Relaxed structures from a DFT study of the reaction O-H* + SiH3(NiPr2) → O-SiH3* + HNiPr2 (first ligand exchange) on dried amorphous SiO2, with strained, exposed Si and 1.4 free OH per nm²

They can include metastable forms, forms that only their symmetry keeps from distorting, and reference structures, such as a clean host or a free molecule. Many lattices were held, and may come from another functional. Learned potentials proposed many of the starting structures, and made any amorphous part.

A slab (10 H, 58 O and 30 Si atoms), relaxed in r2SCAN+rVV10 with the first 34 atoms held:
98
Lattice="12.0481 0 0 -0.1842 12.0409 0 0 0 27.5" pbc="T T F"
H 6.495 8.504 6
H 1.397 2.37 6.221
H 5.891 4.253 6.189
H 11.44 11.547 6.235
O 0.269 11.591 6.618
O 0.771 2.226 6.933
O 8.161 3.645 7.092
H 10.633 4.226 7.212
Si 6.606 3.958 7.436
Si 6.571 8.685 7.449
Si 0.771 0.764 7.654
O 7.192 10.182 7.743
H 2.94 4.14 7.884
Si 9.444 3.98 8.027
O 5.941 2.668 8.148
O 7.549 7.546 8.092
O 5.076 8.57 8.086
O 2.237 0.405 8.21
O 6.488 5.182 8.481
O 9.145 0.083 8.704
O 11.695 0.874 8.784
O 9.067 5.368 8.81
O 3.884 10.753 8.875
O 9.703 2.679 8.951
Si 7.654 6.183 8.968
Si 7.948 10.878 9
Si 3.326 0.06 9.347
Si 10.2 1.178 9.301
Si 4.285 9.267 9.312
O 8.806 9.659 9.647
O 2.968 8.441 9.835
O 6.863 11.426 10.101
O 5.329 9.28 10.562
O 2.308 11.819 10.685
Si 2.984 4.294 9.354
O 3.079 5.887 9.52
Si 5.342 2.503 9.634
O 4.486 1.14 9.651
O 4.339 3.696 10.01
O 1.748 3.641 10.202
O 6.6 2.631 10.64
O 7.391 6.4 10.553
Si 2.866 7.04 10.603
O 10.459 1.074 10.871
O 1.408 6.793 11.269
Si 9.108 9.525 11.278
O 9.17 3.245 11.539
O 4.097 7.122 11.669
O 10.524 10.165 11.725
Si 7.068 11.621 11.683
Si 7.736 2.516 11.758
Si 1.373 3.323 11.761
O 9.017 7.992 11.779
O 8.118 0.936 11.879
Si 10.46 2.299 11.92
O 11.812 3.162 11.873
Si 7.741 7.006 12.013
Si 5.051 8.421 11.957
O 7.951 10.336 12.087
Si 2.023 0.293 12.16
O 2.093 1.933 12.228
O 6.455 7.866 12.526
O 0.304 11.917 12.493
O 5.784 11.926 12.637
O 1.79 4.627 12.675
Si 1.21 6.166 12.757
O 4.317 9.391 13.014
Si 11.329 10.762 13.011
O 8.076 5.888 13.141
O 7.209 2.989 13.183
O 10.221 1.604 13.34
O 11.743 6.108 13.339
O 2.813 11.634 13.253
O 0.215 9.562 13.571
O 1.94 7.312 13.678
Si 3.602 10.436 14.024
O 10.241 11.334 14.135
Si 9.317 0.529 14.215
Si 6.245 0.088 14.273
O 7.679 11.719 14.324
Si 1.195 8.578 14.417
Si 7.517 2.656 14.745
Si 8.272 5.681 14.757
H 8.324 8.927 14.753
Si 11.428 6.33 14.944
O 2.467 9.556 14.87
O 4.835 11.192 14.863
O 6.237 1.588 14.976
O 9.825 6.086 15.113
O 8.806 1.757 15.232
O 7.818 4.178 15.281
O 0.086 7.774 15.364
O 7.329 6.711 15.558
H 6.093 8.917 15.714
Si 7.449 8.338 15.795
O 0.161 5.246 15.864
H 11.817 4.374 15.951
H 8.03 8.602 17.132

A slab (10 H, 58 O and 30 Si atoms), relaxed in r2SCAN+rVV10 with the first 34 atoms held:
98
Lattice="12.0481 0 0 -0.1842 12.0409 0 0 0 27.5" pbc="T T F"
H 6.495 8.504 6
H 1.397 2.37 6.221
H 5.891 4.253 6.189
H 11.44 11.547 6.235
O 0.269 11.591 6.618
O 0.771 2.226 6.933
O 8.161 3.645 7.092
H 10.633 4.226 7.212
Si 6.606 3.958 7.436
Si 6.571 8.685 7.449
Si 0.771 0.764 7.654
O 7.192 10.182 7.743
H 2.94 4.14 7.884
Si 9.444 3.98 8.027
O 5.941 2.668 8.148
O 7.549 7.546 8.092
O 5.076 8.57 8.086
O 2.237 0.405 8.21
O 6.488 5.182 8.481
O 9.145 0.083 8.704
O 11.695 0.874 8.784
O 9.067 5.368 8.81
O 3.884 10.753 8.875
O 9.703 2.679 8.951
Si 7.654 6.183 8.968
Si 7.948 10.878 9
Si 3.326 0.06 9.347
Si 10.2 1.178 9.301
Si 4.285 9.267 9.312
O 8.806 9.659 9.647
O 2.968 8.441 9.835
O 6.863 11.426 10.101
O 5.329 9.28 10.562
O 2.308 11.819 10.685
Si 2.984 4.294 9.354
O 3.076 5.886 9.521
Si 5.342 2.503 9.634
O 4.485 1.14 9.651
O 4.339 3.697 10.009
O 1.749 3.639 10.201
O 6.6 2.63 10.641
O 7.39 6.401 10.553
Si 2.865 7.04 10.603
O 10.46 1.074 10.871
O 1.407 6.794 11.271
Si 9.108 9.525 11.278
O 9.171 3.245 11.54
O 4.097 7.123 11.669
O 10.524 10.165 11.725
Si 7.068 11.621 11.684
Si 7.736 2.516 11.758
Si 1.373 3.323 11.761
O 9.017 7.992 11.78
O 8.119 0.935 11.88
Si 10.46 2.299 11.92
O 11.812 3.163 11.873
Si 7.741 7.006 12.012
Si 5.05 8.421 11.957
O 7.95 10.335 12.088
Si 2.023 0.293 12.16
O 2.092 1.933 12.229
O 6.454 7.865 12.527
O 0.305 11.915 12.494
O 5.784 11.927 12.637
O 1.791 4.626 12.674
Si 1.211 6.165 12.758
O 4.317 9.392 13.013
Si 11.329 10.761 13.011
O 8.076 5.887 13.139
O 7.209 2.989 13.183
O 10.223 1.603 13.34
O 11.746 6.105 13.344
O 2.813 11.634 13.254
O 0.215 9.56 13.57
O 1.942 7.31 13.68
Si 3.602 10.437 14.024
O 10.241 11.333 14.135
Si 9.318 0.529 14.214
Si 6.245 0.09 14.273
O 7.679 11.72 14.323
Si 1.196 8.577 14.418
Si 7.519 2.656 14.745
Si 8.271 5.683 14.756
H 8.314 8.939 14.807
Si 11.426 6.331 14.947
O 2.467 9.557 14.87
O 4.834 11.195 14.863
O 6.239 1.589 14.979
O 9.821 6.095 15.112
O 8.808 1.756 15.232
O 7.823 4.177 15.279
O 0.089 7.773 15.365
O 7.32 6.705 15.556
H 6.026 8.881 15.622
Si 7.386 8.333 15.793
O 0.147 5.244 15.873
H 11.782 4.383 15.981
H 7.869 8.614 17.165

A slab (10 H, 58 O and 30 Si atoms), relaxed in r2SCAN+rVV10 with the first 34 atoms held:
98
Lattice="12.0481 0 0 -0.1842 12.0409 0 0 0 27.5" pbc="T T F"
H 6.495 8.504 6
H 1.397 2.37 6.221
H 5.891 4.253 6.189
H 11.44 11.547 6.236
O 0.269 11.59 6.618
O 0.771 2.226 6.933
O 8.161 3.645 7.092
H 10.634 4.226 7.212
Si 6.606 3.958 7.436
Si 6.571 8.685 7.449
Si 0.771 0.764 7.654
O 7.192 10.182 7.744
H 2.94 4.14 7.884
Si 9.444 3.98 8.027
O 5.941 2.668 8.148
O 7.549 7.546 8.092
O 5.076 8.57 8.086
O 2.237 0.405 8.21
O 6.488 5.182 8.481
O 9.145 0.083 8.704
O 11.695 0.874 8.784
O 9.067 5.368 8.81
O 3.884 10.753 8.875
O 9.703 2.679 8.951
Si 7.654 6.183 8.968
Si 7.948 10.878 9
Si 3.326 0.06 9.346
Si 10.2 1.178 9.301
Si 4.285 9.267 9.312
O 8.806 9.659 9.647
O 2.968 8.441 9.835
O 6.863 11.426 10.101
O 5.329 9.28 10.562
O 2.308 11.819 10.685
Si 2.977 4.296 9.354
O 3.064 5.888 9.522
Si 5.34 2.508 9.635
O 4.485 1.142 9.653
O 4.333 3.7 10.007
O 1.743 3.642 10.204
O 6.59 2.651 10.65
O 7.393 6.403 10.553
Si 2.859 7.042 10.607
O 10.468 1.079 10.87
O 1.403 6.801 11.281
Si 9.108 9.529 11.279
O 9.171 3.251 11.538
O 4.093 7.121 11.67
O 10.523 10.17 11.729
Si 7.071 11.627 11.681
O 8.122 0.941 11.846
Si 7.736 2.519 11.756
Si 1.372 3.326 11.764
O 9.014 7.997 11.787
Si 10.458 2.303 11.918
O 11.811 3.166 11.881
Si 7.738 7.009 12.013
Si 5.046 8.421 11.954
O 7.95 10.338 12.087
Si 2.032 0.297 12.163
O 2.096 1.937 12.229
O 6.448 7.864 12.527
O 0.315 11.916 12.497
O 5.792 11.936 12.641
O 1.787 4.63 12.68
Si 1.207 6.168 12.768
O 4.309 9.4 12.999
Si 11.339 10.762 13.011
O 8.064 5.894 13.146
O 7.224 2.967 13.195
O 10.215 1.604 13.336
O 2.828 11.647 13.26
O 11.742 6.113 13.356
O 0.226 9.557 13.56
O 1.946 7.308 13.691
Si 3.611 10.44 14.023
O 10.264 11.335 14.147
Si 9.339 0.528 14.229
Si 6.264 0.087 14.276
O 7.7 11.729 14.304
Si 1.202 8.581 14.42
Si 7.545 2.646 14.757
Si 8.259 5.693 14.763
O 2.472 9.564 14.87
O 4.861 11.173 14.865
O 6.262 1.579 14.998
Si 11.409 6.352 14.956
O 9.799 6.141 15.114
H 7.324 9.162 15.072
O 8.832 1.745 15.257
O 7.858 4.169 15.279
O 0.089 7.787 15.37
H 5.178 8.084 15.438
O 7.268 6.655 15.571
Si 6.601 8.125 15.842
O 0.111 5.259 15.891
H 11.735 4.404 16.002
H 6.695 8.419 17.289

A slab (10 H, 58 O and 30 Si atoms), relaxed in r2SCAN+rVV10 with the first 34 atoms held:
98
Lattice="12.0481 0 0 -0.1842 12.0409 0 0 0 27.5" pbc="T T F"
H 6.495 8.504 6
H 1.397 2.37 6.221
H 5.891 4.253 6.189
H 11.44 11.547 6.236
O 0.269 11.59 6.618
O 0.771 2.226 6.933
O 8.161 3.645 7.092
H 10.634 4.226 7.212
Si 6.606 3.958 7.436
Si 6.571 8.685 7.449
Si 0.771 0.764 7.654
O 7.192 10.182 7.744
H 2.94 4.14 7.884
Si 9.444 3.98 8.027
O 5.941 2.668 8.148
O 7.549 7.546 8.092
O 5.076 8.57 8.086
O 2.237 0.405 8.21
O 6.488 5.182 8.481
O 9.145 0.083 8.704
O 11.695 0.874 8.784
O 9.067 5.368 8.81
O 3.884 10.753 8.875
O 9.703 2.679 8.951
Si 7.654 6.183 8.968
Si 7.948 10.878 9
Si 3.326 0.06 9.346
Si 10.2 1.178 9.301
Si 4.285 9.267 9.312
O 8.806 9.659 9.647
O 2.968 8.441 9.835
O 6.863 11.426 10.101
O 5.329 9.28 10.562
O 2.308 11.819 10.685
Si 2.982 4.294 9.355
O 3.081 5.887 9.516
Si 5.342 2.504 9.634
O 4.486 1.139 9.652
O 4.336 3.695 10.009
O 1.747 3.647 10.208
O 6.596 2.637 10.644
O 7.393 6.403 10.553
Si 2.87 7.038 10.6
O 10.458 1.072 10.87
O 1.411 6.792 11.266
Si 9.111 9.528 11.276
O 9.169 3.244 11.541
O 4.102 7.119 11.666
O 10.526 10.17 11.723
Si 7.067 11.621 11.683
Si 7.733 2.517 11.761
Si 1.37 3.322 11.766
O 9.019 7.996 11.784
O 8.113 0.936 11.874
Si 10.456 2.295 11.921
O 11.809 3.158 11.872
Si 7.743 7.008 12.013
Si 5.052 8.419 11.956
O 7.953 10.336 12.087
Si 2.028 0.295 12.162
O 2.097 1.935 12.229
O 6.459 7.872 12.527
O 0.309 11.919 12.496
O 5.786 11.92 12.641
O 1.779 4.627 12.684
Si 1.202 6.167 12.752
O 4.314 9.384 13.013
Si 11.333 10.765 13.008
O 8.078 5.898 13.146
O 7.209 2.983 13.189
O 10.212 1.594 13.336
O 11.73 6.119 13.321
O 2.821 11.635 13.255
O 0.219 9.561 13.56
O 1.935 7.306 13.68
Si 3.604 10.431 14.024
O 10.249 11.328 14.14
Si 9.321 0.521 14.221
Si 6.253 0.079 14.277
O 7.686 11.706 14.322
Si 1.191 8.577 14.415
Si 7.527 2.651 14.75
Si 8.259 5.688 14.767
Si 11.409 6.338 14.924
O 2.465 9.553 14.868
O 4.85 11.168 14.866
O 6.245 1.578 14.981
H 0.393 2.802 14.963
O 9.804 6.141 15.113
O 8.808 1.743 15.238
O 7.841 4.171 15.28
O 0.071 7.779 15.356
H 7.284 7.579 15.464
O 7.238 6.629 15.597
O 0.114 5.208 15.785
Si 0.179 3.618 16.183
H 10.96 3.209 16.829
H 1.312 3.426 17.112
